{"formula": "Ta5Mo4Ni", "sg": "P4/mmm, #123", "case": "(110) facet, thickness t = 9.0 Å", "xc": "vdW-DF2", "remark": "doubtful: it includes the strain energy of another functional's geometry", "specific surface energy [J m-2]": 2.20}
{"formula": "La2Rh3ZnSi4", "sg": "P-4m2, #115", "case": "point defect Co(Rh) (5-fold site), 1/12 substitution", "xc": "DFT-PBEsol", "electronic DOS in a window of about ±0.4 eV centered on the Fermi energy [states/eV per atom]": 0.619}
{"formula": "ordered Hf0.5Zr0.5O2", "sg": "Pc, #7", "case": "(010) facet, thickness t = 5.0 Å", "xc": "DFT-PBEsol", "electron affinity (EA) [eV]": 3.84}
{"formula": "Ca3GaN", "sg": "Pm-3m, #221", "case": "point defect P(N), 1/7 substitution", "xc": "r²SCAN+D3(BJ)", "energy of substitution [eV]": 0.86}